According to optB88-vdW//rev-vdW-DF2, an adlayer of CH2CHCHCH2 on Ir(100) (1.19 nm² cell) has an E_ads per adsorbate at 0.8 nm⁻² (average, negative = bound) of -2.94 eV, an E_ads per adsorbate at 1.7 nm⁻² (average, negative = bound) of -2.90 eV, an E_ads per adsorbate at 2.5 nm⁻² (average, negative = bound) of -2.81 eV and an E_ads per adsorbate at 3.4 nm⁻² (average, negative = bound) of -2.74 eV.